First-principles data

Q: What does PBE+D3(BJ) give for a sheet of Sb2Te3 [Pnma] (2 layers)?
A: The electron affinity is 4.1 eV.

Task: estimate the PET-MAD-S 1.6 (machine-learned potential) result for a neutral Se vacancy (site 1 of 3) in WMoSe3Te [P3m1] (24-atom cell, from the pure elements) (remark: doubtful: it includes the strain energy of another functional's geometry).
Answer: formation energy 3.0 eV

Q: What does HSEsol give for an atomically thin sheet of BiSbSnTe<sub>4</sub> [R3m] (2 layers thick)?
A: The calculated smallest direct gap is 0.651 eV.

When AlAs (zincblende, F-43m) is measured, the electron affinity is 3.51 eV (298 K).
Task: estimate the SCAN result for the (10-10) surface of wurtzite AlAs [P63mc] (17.4 Å film).
Answer: electron affinity 3.8 eV

Task: estimate the SevenNet-0 (machine-learned potential) result for Ga<sub>2</sub>In<sub>5</sub>Sb<sub>7</sub> [R3m].
Answer: formation energy -0.1 eV per atom

Task: estimate the GGA-PBE result for N<sub>3</sub>NbTa<sub>2</sub> [R32].
Answer: volume 11 Å³ per atom

Task: estimate the PBE+D3(BJ) result for an atomically thin sheet of CdI2-type PtSe<sub>2</sub> (1-layer-thick film).
Answer: electron affinity 4.3 eV

Task: estimate the LDA result for RbLaF4 [R-3m].
Answer: lattice constant a 4.152 Å, lattice constant c 21.31 Å, density 4.703 g/cm³, mean distance to the nearest neighbour 2.398 Å and shortest distance between two atoms 2.252 Å

Task: estimate the LDA result for an As<sub>Se</sub> center (next to 2 Ge and 1 Sn) in GeSe<sub>4</sub>Sn [P2/m] (1 of 16 replaced).
Answer: density of states within about 0.4 eV of the Fermi level 0.332 states/eV per atom

Q: What does r²SCAN give for the (010) surface of CoPt2Ni2 [Imm2] (5.4 Å film) (remark: doubtful: it includes the strain energy of another functional's geometry)?
A: The surface energy is 2.2 J/m².

Q: What does PBE0@PBE give for the GeO<sub>4</sub>Si (110) surface [C222<sub>1</sub>] (d<sub>slab</sub> = 15.2 Å)?
A: The electron affinity is 3.5 eV.

Task: estimate the GGA-PBEsol result for a neutral Se vacancy (site 2 of 3) in a sheet of Al5Ga3Te4Se4 (32-atom cell).
Answer: height between the outermost atoms 5.443 Å, mean outward shift of the defect site's first shell of neighbours 0.164 Å and largest shift of a host atom 1.107 Å

Q: What does GGA-PBE give for a neutral Li vacancy (site 2 of 2) in LiO [P-62m] (36-atom cell, Li-rich) (remark: doubtful: it includes the strain energy of another functional's geometry)?
A: The formation energy is 3.1 eV.

Task: estimate the PET-OMat-S (machine-learned potential) result for an atomically thin sheet of Pt<sub>6</sub>SSe<sub>10</sub>Te.
Answer: energy of mixing from Pt3Se5S and Pt3TeSe5 as such sheets -0.629 meV/atom

Q: What does r²SCAN give for the Nb<sub>3</sub>S<sub>4</sub> (0001) surface [P6<sub>3</sub>/m] (d<sub>slab</sub> = 5.0 Å)?
A: The density of states within about 0.2 eV of the Fermi level is 0.385 states/eV per atom.

Task: estimate the GGA-PBEsol result for O<sub>9</sub>ReW<sub>2</sub> [P-3m1].
Answer: formation energy -2.1 eV per atom

Task: estimate the GGA-PBE result for the (110) surface of zinc-blende CdS [F-43m] (14.4 Å film) (remark: doubtful: it includes the strain energy of another functional's geometry).
Answer: surface energy 0.4 J/m²

Task: estimate the PBE+D3(BJ) result for ClNZn<sub>2</sub> [P3m1].
Answer: lowest optical phonon at the zone centre (negative if imaginary) 69.73 cm⁻¹

Task: estimate the GGA-PBE result for the (11-20) surface of CdZnSe2 [P3m1] (8.3 Å film).
Answer: ionization energy 5.8 eV

Task: estimate the PBE+D3 result for As<sub>3</sub>Ga<sub>4</sub>In<sub>4</sub>P<sub>5</sub> [Amm2] (remark: doubtful: it includes the strain energy of another functional's geometry).
Answer: energy of mixing from InGaAs2 and InGaP2 in the Amm2 structure 3.474 meV/atom

Q: What does HSE give for the CdCl<sub>3</sub>K (010) surface [Pnma] (d<sub>slab</sub> = 8.1 Å)?
A: The calculated band gap is 5.1 eV.

Q: What does r²SCAN+D3(BJ) give for an atomically thin sheet of GaInSe<sub>2</sub> [R3m] (1-layer-thick film)?
A: The cleavage energy is 0.3 J/m².

Q: What does GGA-PBE give for a neutral Sn-on-Si antisite (site 4 of 4) in SnSi4Ge5 [Cm] (30-atom cell, from the pure elements)?
A: The formation energy is 0.2 eV.

Task: estimate the GGA-PBE result for a neutral V<sub>Mg</sub> center (site 2 of 2) in GeMg<sub>2</sub>O<sub>6</sub>Sn [R3] (supercell size: 40 atoms).
Answer: net spin moment of the cell 2 μB and largest spin moment on one atom 0.197 μB